At the r2SCAN level, Ag$_{6}$Si$_{2}$O$_{7}$ (space group P2/c, no. 13) (remark: doubtful: the cell may not be fully relaxed) shows a cell angle beta (conventional cell) of 115.3 deg. According to PBEsol, UZn2P2O10 (space group C2/m) (remark: doubtful) has a cell angle beta (conventional cell) of 110.4 deg. At the rev-vdW-DF2 level, FeTe$_{3}$ (space group P2$_{1}$/m, no. 11) (remark: doubtful) shows a cell angle beta (conventional cell) of 106.9 deg. At the r2SCAN+D3(BJ) level, Br (space group C2/m) (remark: doubtful) shows a cell angle beta (conventional cell) of 116.2 deg.